DFT results

crystal  symmetry  system  lab value  theory  remark  ΔHf [eV atom⁻¹]
potassium titanium hafnium oxide KTiHf2O6  No. 38  -  -  SevenNet-0 (machine-learned potential)  -  -2.94
ordered Sc2Hf0.5Zr0.5O5  No. 38  -  -  GGA-PBE  doubtful: it includes the strain energy of another functional's geometry  -3.56
Ca2Mg4AsBi3  Cm  -  -  GGA-PBEsol  doubtful: it includes the strain energy of another functional's geometry  -0.64
Pb3C2Ge  No. 186  -  -  GGA-PBEsol  -  1.21
tin dioxide  -  2D slab  -  GGA-PBEsol  -  -1.56
ordered InP0.25Sb0.75  No. 25  -  -  GGA-PBE  -  -0.12
rubidium platinum palladium fluoride Rb4PtPdF12  No. 166  -  -  GGA-PBE  -  -2.15
Ga4SeTe5  Cm  -  -  r²SCAN  doubtful: it includes the strain energy of another functional's geometry  -0.19
scandium lead tin oxide Sc2PbSnO6  No. 148  -  -  GGA-PBEsol  -  -2.46
tin bismuth telluride SnBi2Te4  No. 119  -  SnBi2Te4 (R-3m): formation enthalpy -170.5 kJ/mol, or -0.2524 eV/atom (298 K, EMF)  PET-MAD-S 1.6 (machine-learned potential)  -  -0.17
HfZrO4  Pmn21  -  -  GGA-PBE  doubtful: it includes the strain energy of another functional's geometry  -3.48
titanium zirconium sulfide TiZr2S6  No. 71  -  -  MACE-MPA-0 (machine-learned potential)  doubtful: it relaxed to a cell whose proportions differ from the given one's by over 8%  -1.17
TiMo3S4Se4  No. 6  -  -  PBE+D3(BJ)  -  -0.89
yttrium indium nitride Y2InN3  No. 15  -  -  DFT-LDA  doubtful: it includes the strain energy of another functional's geometry  -1.63
CuPt-type GaSb0.5As0.5  -  -  -  GGA-PBE  -  -0.22
Mg-Bi compound Mg2Bi  No. 139  -  -  DFT-LDA  -  -0.07